Calculated properties

Calculations on Ca3Bi2 (tricalcium dibismuthide) (space group P-3m1) with r2SCAN+rVV10 yield a density of 5.11 g/cm³ and a cohesive energy of 3.38 eV/atom.
With r2SCAN, we obtain for TlGdTe2 (space group R-3m) a density of 7.21 g/cm³, an energy above competing phases of -60 meV/atom and a cohesive energy of 3.90 eV/atom. In experiments on it, the density is 7.26 g/cm³ (α-NaFeO2 type, X-ray density).
Calculations on CrTh(PO4)2 (space group P-1) with r2SCAN+U yield a density of 5.69 g/cm³ and an energy above competing phases of 30 meV/atom.
Calculations on CsAgCl2 (space group I4/mcm) with r2SCAN yield a density of 3.83 g/cm³, an energy above competing phases of 27 meV/atom and a cohesive energy of 2.98 eV/atom.